DFT results

DD-PBE0 on HSE06 geometries run on bixbyite In2O3, Cr_In, charge +1, spin 1, on the In site with 6 O at a mean 2.19 Å, about C2 symmetry, nucleus: In with 6 O at 2.11 to 2.26 Å, 3.83 Å from the atom with the most spin, mean of 2 alike (remark: the isotropic part lacks core polarization) finished: isotropic ¹¹⁵In hyperfine coupling a = 14.2 MHz, axial ¹¹⁵In hyperfine coupling b (A∥ = a + 2b) = -0.51 MHz
r2SCAN on HSE06 geometries run on indium gallium zinc oxide InGaZnO4 (space group P2/m), Zn_In, Ga and Zn ordered in rows, charge +1, spin 1, on the In site with 6 O at a mean 2.19 Å, about Cs symmetry, nucleus: In with 6 O at 2.14 to 2.22 Å, 2.19 Å from the atom with the most spin, mean of 2 alike (remark: the isotropic part lacks core polarization) finished: isotropic ¹¹⁵In hyperfine coupling a = -69.5 MHz, axial ¹¹⁵In hyperfine coupling b (A∥ = a + 2b) = -0.66 MHz